Calculated properties

crystal	symmetry	method	result
RaLiAs	P6₃/mmc	r²SCAN+rVV10 shifted to the HSE06 gap	ordinary-ray index of refraction at a wavelength of 589 nm 3.65; n_c(589 nm) 3.53
Hf3Mn3Ge2Si	P-62m	r2SCAN	interband part of Im ε(ω) at a photon energy of 3 eV 13; interband part of Im ε(ω) at a photon energy of 5 eV 9.6
Li6CeU2N6	P-3	r2SCAN	cerium 5d density of states at the Fermi energy per eV per cerium atom 0.20; cerium 4f density of states at the Fermi energy per eV per cerium atom 1.34; uranium 6d density of states at the Fermi energy per eV per uranium atom 0.12; uranium 5f density of states at the Fermi energy per eV per uranium atom 1.54; nitrogen 2p density of states at the Fermi energy per eV per nitrogen atom 0.024
Sn₄AuAg₃Sr₂	P4̄m2	r2SCAN	plasma energy ħω_p 5.20 eV; root-mean-square Fermi velocity 8.36 ×10⁵ m/s; ρ_0λ product 15.7 ×10⁻¹⁶ Ω m²; lowest Drude plasma frequency 4.41 eV; largest intraband plasma frequency 5.55 eV; resistivity–mean free path product along the best axis 13.7 ×10⁻¹⁶ Ω m²
Cr₄NbTi	F4̄3m	r2SCAN	bare conduction-electron plasma energy E_p 4.50 eV; position of the lowest plasmon resonance 10.34 eV; LSPR quality factor −ε′/ε″ (λ = 633 nm) 0.01; solar energy absorption of an opaque layer 37 %; VLT (10 nm film) 9 %; average imaginary part of the interband relative permittivity (800–2500 nm) 33
Ba2Ag3InGa4	P-4m2	r2SCAN	plasma energy ħω_p 4.31 eV; root-mean-square Fermi velocity 5.91 ×10⁵ m/s; ρ_0λ product 16.3 ×10⁻¹⁶ Ω m²; lowest Drude plasma frequency 3.10 eV; largest intraband plasma frequency 4.80 eV; resistivity–mean free path product along the best axis 12.7 ×10⁻¹⁶ Ω m²
ordered Ta₀.₅Nb₀.₅PtGa	Pm	r²SCAN shifted to the HSE06 gap	calculated absorption onset energy minus bandgap 0.06 eV; threshold energy for direct absorption of 10 per micrometer 1.74 eV; direct contribution to the absorption coefficient at 589 nm 23 per μm; ideal solar conversion efficiency of a 0.5 micron thick PV cell without phonon-assisted absorption 31.5 %
Cs₅Sb₂Br₁₂	C2/m	r²SCAN+rVV10	average Bader volume per Cs atom 38.4 Å^3; average Bader volume per Sb atom 19.0 Å^3; average Bader volume per Br atom 39.5 Å^3